{"compound": "WCo2Pt", "space_group": "I-4m2", "method": "r2SCAN+rVV10", "mean density of states in a window of roughly ±0.2 eV centred on EF [states/eV per atom]": 0.540, "Fermi velocity averaged over the Fermi surface [10⁵ m/s]": 3.144, "spin polarisation in the vicinity of the Fermi level [%]": 19.26, "maximum local spin moment [μB]": 1.661}
{"compound": "BaFeP", "space_group": "P4/nmm", "method": "HSE06 hybrid DFT", "mean density of states in a window of roughly ±0.2 eV centred on EF [states/eV per atom]": 0.511}
{"compound": "Mn2Al3Si2", "space_group": "Cm", "system": "(010) face, 7.5 Å film", "method": "DFT (PBEsol)", "mean density of states in a window of roughly ±0.2 eV centred on EF [states/eV per atom]": 0.412, "spin polarisation in the vicinity of the Fermi level [%]": -44.72, "maximum local spin moment [μB]": 2.315}
{"compound": "Sc2RuZn2", "space_group": "I4/mmm", "system": "(101) face, 12.6 Å film", "method": "HSE06 hybrid DFT", "remark": "doubtful", "mean density of states in a window of roughly ±0.2 eV centred on EF [states/eV per atom]": 0.313}
{"compound": "TaPt2", "system": "thin (001)-oriented layer, about 8 Å thick ({11-20} on the underlying hexagonal axes)", "method": "optB88-vdW", "mean density of states in a window of roughly ±0.2 eV centred on EF [states/eV per atom]": 0.522}
{"compound": "Y3PdAl3Si2", "space_group": "P-62m", "system": "(10-10) face, 17.8 Å film", "method": "r2SCAN meta-GGA", "mean density of states in a window of roughly ±0.2 eV centred on EF [states/eV per atom]": 0.348}
{"compound": "BaMn2Ge2", "space_group": "I4/mmm", "system": "(100) face, 4.0 Å film", "method": "DFT (PBEsol)", "mean density of states in a window of roughly ±0.2 eV centred on EF [states/eV per atom]": 0.573, "spin polarisation in the vicinity of the Fermi level [%]": -4.03, "maximum local spin moment [μB]": 3.103}
{"compound": "LaZnAsN", "space_group": "P6_3mc", "system": "(11-20) face, 4.0 Å film", "method": "DFT (PBEsol)", "mean density of states in a window of roughly ±0.2 eV centred on EF [states/eV per atom]": 0.889}
{"compound": "BaScSn", "space_group": "P4/nmm", "system": "(100) face, 5.0 Å film", "method": "HSE06 hybrid DFT", "mean density of states in a window of roughly ±0.2 eV centred on EF [states/eV per atom]": 1.103}
{"compound": "Zr2V3Pt", "space_group": "P6_3/mmc", "system": "(10-10) face, 13.2 Å film", "method": "r2SCAN meta-GGA", "mean density of states in a window of roughly ±0.2 eV centred on EF [states/eV per atom]": 1.102}
{"compound": "Ag2Cu7", "space_group": "R-3", "system": "(11-20) face, 4.6 Å film", "method": "r2SCAN meta-GGA", "remark": "doubtful", "mean density of states in a window of roughly ±0.2 eV centred on EF [states/eV per atom]": 0.294}
{"compound": "NiRhF6", "space_group": "P312", "system": "(11-20) surface, 9.5 Å film", "method": "r2SCAN meta-GGA", "mean density of states in a window of roughly ±0.2 eV centred on EF [states/eV per atom]": 0.460, "spin polarisation in the vicinity of the Fermi level [%]": -96.58, "maximum local spin moment [μB]": 1.921}
{"compound": "Ag3In", "space_group": "I4/mmm", "system": "(100) face, 6.2 Å film", "method": "v2-sregTM", "mean density of states in a window of roughly ±0.2 eV centred on EF [states/eV per atom]": 0.330}
{"compound": "SrNi2Si2", "space_group": "I4/mmm", "system": "(101) face, 11.2 Å film", "method": "r2SCAN meta-GGA", "mean density of states in a window of roughly ±0.2 eV centred on EF [states/eV per atom]": 0.603}
{"compound": "SrPd4In6", "space_group": "I-42m", "system": "(100) face, 10.5 Å film", "method": "WC", "mean density of states in a window of roughly ±0.2 eV centred on EF [states/eV per atom]": 0.580}
{"compound": "BaBi5", "space_group": "Immm", "system": "(100) surface, 5.1 Å film", "method": "r2SCAN meta-GGA", "remark": "doubtful", "mean density of states in a window of roughly ±0.2 eV centred on EF [states/eV per atom]": 0.338}
{"compound": "Hf2S", "space_group": "P-3m1", "system": "(11-20) surface, 6.8 Å film", "method": "DFT (PBEsol)", "mean density of states in a window of roughly ±0.2 eV centred on EF [states/eV per atom]": 0.803}
{"compound": "ScGeO", "system": "thin (100)-oriented layer, about 7 Å thick (on the ordered crystal's own axes), with La for the outermost Sc", "method": "r2SCAN meta-GGA", "remark": "doubtful", "mean density of states in a window of roughly ±0.2 eV centred on EF [states/eV per atom]": 0.261}
{"compound": "HfRu2Ge", "space_group": "Fm-3m", "system": "(110) face, 4.4 Å film", "method": "HSE12s", "mean density of states in a window of roughly ±0.2 eV centred on EF [states/eV per atom]": 0.419}
{"compound": "Zr2IrPtSi2", "space_group": "Pmn2_1", "system": "(010) face, 13.1 Å film", "method": "DFT (PBEsol)", "mean density of states in a window of roughly ±0.2 eV centred on EF [states/eV per atom]": 0.585}
{"compound": "RhCu4Al5", "space_group": "P4/m", "method": "HISS", "mean density of states in a window of roughly ±0.2 eV centred on EF [states/eV per atom]": 0.189}
{"compound": "TiSe", "system": "thin (11-20)-oriented layer, about 8 Å thick", "method": "DFT (PBEsol)", "mean density of states in a window of roughly ±0.2 eV centred on EF [states/eV per atom]": 0.826}
{"compound": "In", "space_group": "P4_132", "system": "(001) face, 6.0 Å film", "method": "r2SCAN+rVV10", "remark": "doubtful", "mean density of states in a window of roughly ±0.2 eV centred on EF [states/eV per atom]": 0.406}
{"compound": "Ag2Al", "space_group": "C2/c", "system": "(001) face, 11.5 Å film", "method": "HSE06 hybrid DFT", "mean density of states in a window of roughly ±0.2 eV centred on EF [states/eV per atom]": 0.251}
{"compound": "Ti3Pd3Ge2Si", "space_group": "P-62m", "system": "(10-10) face, 11.3 Å film", "method": "HSE06 hybrid DFT", "mean density of states in a window of roughly ±0.2 eV centred on EF [states/eV per atom]": 0.430}
{"compound": "Mg5Ni", "space_group": "P4/mmm", "method": "DFT-LDA", "mean density of states in a window of roughly ±0.2 eV centred on EF [states/eV per atom]": 0.443}
{"compound": "Mo3Cr4", "space_group": "I4/mmm", "system": "(110) face, 4.2 Å film", "method": "HSE06 hybrid DFT", "mean density of states in a window of roughly ±0.2 eV centred on EF [states/eV per atom]": 0.801}
{"compound": "Ta6Fe7 mu phase", "system": "(10-11) face, 12.3 Å film", "method": "r2SCAN meta-GGA", "mean density of states in a window of roughly ±0.2 eV centred on EF [states/eV per atom]": 0.863, "spin polarisation in the vicinity of the Fermi level [%]": 0.71, "maximum local spin moment [μB]": 3.050}
{"compound": "YScAgCu", "space_group": "P4mm", "system": "(110) face, 11.9 Å film", "method": "r2SCAN meta-GGA", "mean density of states in a window of roughly ±0.2 eV centred on EF [states/eV per atom]": 0.724}
{"compound": "Pt5Cu", "space_group": "Cmmm", "system": "(010) surface, 5.8 Å film", "method": "BEEF-vdW", "mean density of states in a window of roughly ±0.2 eV centred on EF [states/eV per atom]": 1.441}
{"compound": "FeRh2Pt", "space_group": "I-4m2", "system": "(100) face, 7.6 Å film", "method": "vdW-DF2", "mean density of states in a window of roughly ±0.2 eV centred on EF [states/eV per atom]": 1.399, "spin polarisation in the vicinity of the Fermi level [%]": -7.04, "maximum local spin moment [μB]": 3.015}
{"compound": "Hf6Zn7", "space_group": "R-3m", "system": "(10-11) surface, 8.8 Å film", "method": "DFT (PBEsol)", "mean density of states in a window of roughly ±0.2 eV centred on EF [states/eV per atom]": 0.988}